Simulation summary

formula; case; functional; remark; result
Si–Si backbond rupture by HF₂⁻ in an aqueous medium at a Si(100) site modeled as SiH(OH)-Si on an edge of a Si10 cage with H termination; extra explicit waters: 3, etchant: 1 M, mechanism: associative; ωB97M-V/SMD//B3LYP-D4; "this method missed its lab check; the vibrations don't confirm a saddle"; "Gibbs free energy of activation ΔG‡ at 25 °C for the greatest climb from the reactants or any previously reached minimum 51.3 kJ/mol; log10 of the reaction rate per bond in 1/s from the Eyring equation at 25 °C with 1 M etchant 3.8; log_10 of the second-order transition-state theory rate constant per bond in M⁻¹ s⁻¹ (25 °C, dilute limit) 3.8"
aqueous oxidation of the Si-Si bond of SiH(OH)-Si on an edge of a ten-atom cage cut from silicon and capped with H, as on a (100) face (a cluster model of silicon) by peracetic acid; with 3 more explicit water molecules and 1 mol dm⁻³ etchant, oxidation in more than one step, not the most favourable route found; ωB97M-V/C-PCM//B3LYP-D4; this method missed its lab check; Gibbs free energy of activation ΔG‡ at 25 °C for the greatest climb from the reactants or any previously reached minimum 109.3 kJ/mol
Si-Si oxidation in SiH(SiH₃)₂-SiH₃ (Si cluster model) by aqueous H₂O₂ + HCl; 3 additional explicit water molecules, 1 M preassociated etchant, single-step oxidation; LC-ωPBE-D3(BJ)/SMD//B3LYP-D4; this method missed its lab check; "Gibbs free energy of activation ΔG‡ at 25 °C for the greatest climb from the reactants or any previously reached minimum 166.5 kJ/mol; per-bond log10 TST rate (rate in s⁻¹) for 1 M preassociated etchant at T = 25 °C -16.4"
Si-Si bond cleavage in Si(SiH₃)F₂-SiH₃ (a cluster model of silicon) by HCl in aqueous solution; 3 additional explicit water molecules, 1 M preassociated etchant, alternative associative pathway, not the lowest path found; ωB97M-V/C-PCM//B3LYP-D4; "this method missed its lab check; rough, as a constrained structure stands in for a saddle"; Gibbs free energy of activation ΔG‡ at 25 °C for the greatest climb from the reactants or any previously reached minimum 133.2 kJ/mol
Si–Si bond scission by HF₂⁻ in water for the silicon model cluster Si(OH)₃–SiH₃; extra explicit waters: 3, etchant: 1 M, mechanism: associative; LC-ωPBE-D3(BJ)/SMD//B3LYP-D4; this method missed its lab check; "Gibbs free energy of activation ΔG‡ at 25 °C for the greatest climb from the reactants or any previously reached minimum 69.6 kJ/mol; log10 of the reaction rate per bond in 1/s from the Eyring equation at 25 °C with 1 M etchant 0.6"
aqueous cleavage of the Si-H bond of Si(OSiH3)3-H (a cluster model of silicon's native oxide) by water (helped by NH3); extra explicit waters: 3, etchant: 1 M, mechanism: associative; r2SCAN-D4/SMD//B3LYP-D4; this method missed its lab check; "Gibbs free energy of activation ΔG‡ at 25 °C for the greatest climb from the reactants or any previously reached minimum 59.1 kJ/mol; log10 of the reaction rate per bond in 1/s from the Eyring equation at 25 °C with 1 M etchant 2.4"
HF₂⁻-mediated Si–N bond breaking in the Si(NH₂)₂F-NHSiH₃ cluster model of silicon nitride in water; 1 further explicit water, etchant at 1 mol/L, an alternative to the lowest path found, associative path; r2SCAN-D4/SMD//B3LYP-D4; "this method missed its lab check; with so few waters the separated reactants lie too high, so the etchant seems too reactive; ωB97M-V's Si-N barriers are far below those from measured etch rates"; Gibbs free energy of activation ΔG‡ at 25 °C for the greatest climb from the reactants or any previously reached minimum 46.1 kJ/mol
the aqueous cleavage of the Si-N bond of Si(NHSiH3)F2-NHSiH3 (a cluster model of silicon nitride) by HF with H3O⁺; 3 further explicit waters, etchant at 1 mol/L, its parts already together, associative path; r2SCAN-D4/SMD//B3LYP-D4; "this method missed its lab check; ωB97M-V's Si-N barriers are far below those from measured etch rates"; "Gibbs free energy of activation ΔG‡ at 25 °C for the greatest climb from the reactants or any previously reached minimum 48.5 kJ/mol; per-bond log10 TST rate (rate in s⁻¹) for 1 M preassociated etchant at T = 25 °C 4.3"
the aqueous oxidation of the Si-Si bond of Si(GeH3)(SiH3)(OH)-SiH3 (a cluster model of SiGe) by peracetic acid; 3 further explicit waters, etchant at 1 mol/L, multistep oxidation; LC-ωPBE-D3(BJ)/SMD//B3LYP-D4; this method missed its lab check; "Gibbs free energy of activation ΔG‡ at 25 °C for the greatest climb from the reactants or any previously reached minimum 112.3 kJ/mol; log10 of the reaction rate per bond in 1/s from the Eyring equation at 25 °C with 1 M etchant -6.9"
HF-induced Si-Si cleavage of the SiGe model cluster SiH₂(OH)-Si(GeH₃)₃ in water; extra explicit waters: 3, etchant: 1 M, mechanism: associative; ωB97M-V/SMD//B3LYP-D4; this method missed its lab check; "Gibbs free energy of activation ΔG‡ at 25 °C for the greatest climb from the reactants or any previously reached minimum 61.5 kJ/mol; log10 of the reaction rate per bond in 1/s from the Eyring equation at 25 °C with 1 M etchant 2.0; log_10 of the second-order transition-state theory rate constant per bond in M⁻¹ s⁻¹ (25 °C, dilute limit) 2.0"
HBr-mediated Ga–As bond scission in the GaAs model cluster GaCl₂(H₂O)-AsH₂ in water; with 3 extra waters treated explicitly, 1 mol L⁻¹ preassembled etchant, metal first coordinates the incoming group; ωB97M-V/C-PCM//B3LYP-D4; "this method missed its lab check; the metal has fewer neighbors than in many solids, so may react far more easily than its film; the metal may hold too few waters; ωB97M-V's barriers on metals are below measured ones"; "Gibbs free energy of activation ΔG‡ at 25 °C for the greatest climb from the reactants or any previously reached minimum 56.3 kJ/mol; per-bond log10 TST rate (rate in s⁻¹) for 1 M preassociated etchant at T = 25 °C 2.9"
aqueous scission of the silicon–oxygen bond in Si(OH)₃-OSi(OH)F₂ (a molecular model for SiO₂) by HF in the presence of H₃O⁺; reactants plus 3 explicit H2O, preformed etchant complex conc. 1 M, associative mechanism; PBE0-D3(BJ)/SMD//B3LYP-D4; this method missed its lab check; "Gibbs free energy of activation ΔG‡ at 25 °C for the greatest climb from the reactants or any previously reached minimum 59.0 kJ/mol; per-bond log10 TST rate (rate in s⁻¹) for 1 M preassociated etchant at T = 25 °C 2.5"